Computed values

Sb2S3 in C2/m, -1.5% uniaxial strain along [100]; PBE0@PBE; calculated band gap E_g: 1.97 eV; vs expt.: unstrained Sb2S3 (Pnma): band gap 1.68 eV
zinc-blende AlAs in F-43m; DFT-HSE06; calculated band gap E_g: 2.17 eV; vs expt.: band gap 2.23 eV
Mg3FeSi2O8 in Pmc21, +2% biaxial strain in the (001) plane, other dimensions held; DFT-r2SCAN; calculated band gap E_g: 1.16 eV
GaAlN2 in P3m1; DFT-PBE; calculated band gap E_g: 3.08 eV
SnSi4C5 in I-4m2; LAK; calculated band gap E_g: 1.87 eV
LaAlO3 in I4/mcm; GW (G₀W₀@PBE); calculated band gap E_g: 4.83 eV; vs expt.: LaAlO3 (perovskite): band gap 5.6 eV (d-state bandgap)
LaLuY2O6 in P3m1, -2.25% biaxial strain in the (0001) plane, other dimensions held; HSE06@PBE; calculated band gap E_g: 5.91 eV
Cu8S5Se3 in P3m1; DFT-PBEsol; calculated band gap E_g: 0.00 eV
zinc-blende SiGe; PBE0; calculated band gap E_g: 1.75 eV; vs expt.: Si0.5Ge0.5 (alloy, amorphous): optical gap 1.43 eV (film, hydrogenated a-Si,Ge:H, about 50 at.% Ge, magnetron sputtered, Tauc plot)
AgAlSn in I4mm, on the lattice of AgInSn; DFT-PBE; calculated band gap E_g: 0.00 eV
NbWMoS6 in Cm, -3% biaxial strain in the (010) plane; r2SCAN+D3(BJ); calculated band gap E_g: 0.00 eV
InGaS2, sheet; HSE06@PBE; calculated band gap E_g: 2.57 eV